PBEsol (partly with r²SCAN force constants) + T-matrix and Boltzmann transport predicts that a Co-for-Si substitution (Co_Si) in 3C-SiC (space group No. 216) (+1 charge state, excluding phonon scattering by free carriers) (remark: the same calculation in r2SCAN missed its lab check on dopants that give free carriers; the defect's scattering is probably a little low; may not be converged in the phonon mesh; from a small supercell, whose images affect the defect strongly) has a n_defect for a 10% reduction in κL at room temperature of 6e+18 per cm³ and a n_defect for a 50% reduction in κL at room temperature of 1.1e+20 per cm³. PBEsol (partly with r²SCAN force constants) + T-matrix and Boltzmann transport predicts that interstitial Mn (Mn_i) in 2H-AlN (defects of charge +1, no scattering by free electrons or holes, mean over crystal directions) (remark: the same calculation in r2SCAN missed its lab check on dopants that give free carriers; the defect's scattering is probably a little low) has a n_defect for a 10% reduction in κL at room temperature of 1e+19 per cm³ and a n_defect for a 50% reduction in κL at room temperature of 1.2e+20 per cm³.